Fe2Pt (P-3m1), under an applied pressure of 20 GPa by DFT (r2SCAN) → DOS within ~0.2 eV of EF 0.965 states/eV per atom, spin polarisation near the Fermi level -72.56 %, largest on-site spin moment 3.053 μ_B
Pt2NiAgCo8 (P2/m), +2% uniaxial strain along [010], other dimensions held by hybrid DFT (HSE06) → net spin moment 1.49 Bohr magnetons per atom
CdLa2MnO6 (R-3) by r2SCAN+rVV10 → ΘD (elastic) 355.8 K
W5Al2C3 (R-3m) by DFT (r2SCAN) → volume 12.8 Å^3/atom
Hf2Mn3Fe (R-3m) by PBEsol+DMFT → largest persistent d-electron local moment in the paramagnet 0.769 μ_B, instantaneous d-shell moment (maximum over sites) 2.155 μ_B, mass enhancement m*/m 1.792
AgS2TaO7 (Cmcm), -0.8% equibiaxial strain in (100) by HSE06+D3(BJ) → calculated band-gap energy 3.56 eV
PtNi3Si2 (P-6m2), under an applied pressure of 1.5 GPa by DFT (r2SCAN) → DOS within ~0.2 eV of EF 0.531 states/eV per atom
TiTaFeCo (F-43m) by DFT (r2SCAN) → lowest optical phonon frequency at Γ (imaginary shown as negative) 195.5 1/cm
BaSc2FeO6 (R-3) by HSEsol → calculated band-gap energy 2.83 eV
Ti2MnAu2CoAl2 (P-4m2) by DFT (PBEsol) (remark: doubtful) → DOS within ~0.2 eV of EF 0.519 states/eV per atom, largest on-site spin moment 1.066 μ_B
La2Li3AlGe4 (P-4m2), on the lattice of La2Li3AlSn4 by SCAN → DOS within ~0.2 eV of EF 0.131 states/eV per atom
Cs2BaSrTe2F2 (P4mm), under an applied pressure of 4.5 GPa by SCAN0 → calculated band-gap energy 2.60 eV
Sc2NiVO6 (R3) by MACE-MPA-0 (machine-learned potential) → G_VRH 62.39 GPa, Young's modulus (Voigt–Reuss–Hill average) 167.5 GPa, second-order elastic constant C11 291.5 GPa, second-order elastic constant C12 164.1 GPa, second-order elastic constant C13 119.9 GPa, second-order elastic constant C33 228.1 GPa
Bi8SeS5Te6 (Pm) by vdW-DF-cx → calculated minimum vertical band gap 0.357 eV
K2TaNbO6 (Cm), +2% uniaxial strain along [001] by hybrid DFT (HSE06) → calculated minimum vertical band gap 4.101 eV
Sn3SiC (Cm) by MS-B86bl (remark: doubtful: it includes the strain energy of another functional's geometry) → ΔHf 0.54 eV/atom
TaNbIr6 (P-6m2), +4.5% equibiaxial strain in (0001) by DFT (LDA) → DOS within ~0.2 eV of EF 0.483 states/eV per atom
Cs2HgSe2 (C2/m), lattice parameters set to Cs2HgPo2 values by mTASK (remark: doubtful: a control may not isolate what it is meant to, or may not be quite as described) → mh* (harmonic average over directions) 2.860 m_e
Hf3GeO8 (I-42m), lattice parameters set to Hf3SiO8 values by SevenNet-l3i5+D3(BJ) (machine-learned potential) → second-order elastic constant C44 18.44 GPa, νH 0.404, vL (polycrystal) 5.596 km/s, aggregate shear-wave velocity VS 2.251 km/s, ΘD (elastic) 346.2 K
PdSn3P4 (Pmm2) by DFT (PBEsol) → volume 24.2 Å^3/atom
Au4CuBi4 (I-42m), at 2 GPa by DFT (r2SCAN) → volume 23.6 Å^3/atom
Na3Mn2BiO6 (C2), +2.25% biaxial strain parallel to (001), zero out-of-plane strain by DFT (PBEsol) (remark: doubtful) → mh* (harmonic average over directions) 1.745 m_e
UV2 (P6/mmm) by DFT (r2SCAN) → DOS within ~0.2 eV of EF 2.154 states/eV per atom, average electron speed at the Fermi level 1.954 10⁵ m/s
Al2Ga2BP5 (R3m), R3m atomic arrangement with 14% mixed pairs by GW (G0W0@r2SCAN) → calculated band-gap energy 1.69 eV
GdOH (R-3m), on the lattice of AcOH by r2SCAN+SOC → net spin moment 2.33 Bohr magnetons per atom
Zr2OsCo (R-3m), +3% equibiaxial strain in (110) by DFT (r2SCAN) (remark: not the ground state) → volume 17.7 Å^3/atom
Ta2Co2Ag (P4/mbm) by hybrid DFT (HSE06) → DOS within ~0.2 eV of EF 0.404 states/eV per atom, G_VRH 100.1 GPa, Young's modulus (Voigt–Reuss–Hill average) 259.9 GPa, second-order elastic constant C11 307.4 GPa, second-order elastic constant C12 175.9 GPa, second-order elastic constant C13 136.7 GPa
In3Al2B3P8 (P222), +2% equibiaxial strain in (010) by DFT (LDA) → mh* (harmonic average over directions) 0.249 m_e
Sc2Pd6B (Fm-3m) by DFT (r2SCAN) → ΔHf -0.82 eV/atom
zinc diarsenide (Pna2_1) by hybrid DFT (HSE06) → calculated band-gap energy 1.72 eV; vs observed: ZnAs2 (P21/c): band gap = 0.92 eV
MoAl4 (I4/m) by hybrid DFT (HSE06) → ΔHf -0.25 eV/atom
hexagonal gallium(III) sulfide (P6_1) by r2SCAN0 → calculated band-gap energy 3.95 eV; vs observed: Ga2S3 (Cc): band gap = 3.2 eV